DFT results

r2SCAN run on Hf4GeSi (P4/mcc), (101) surface, 8.1 Å film finished: γ_surf = 2.23 J/m2
r2SCAN run on ScNiSi3 (Cmmm), (100) surface, 3.8 Å film finished: γ_surf = 1.61 J/m2